Q: What does RPBE give for the (010) surface of ScNb₂VB₄ in No. 38 (5.0 Å thick) (remark: doubtful: it includes the strain energy of another functional's geometry)?
A: The surface energy is 3.14 J/m2.

Task: estimate the GGA-PBE result for the (110) surface of fluorite-type LuH₂ in No. 225 (7.0 Å thick) (remark: doubtful: it includes the strain energy of another functional's geometry).
Answer: surface energy 1.24 J/m2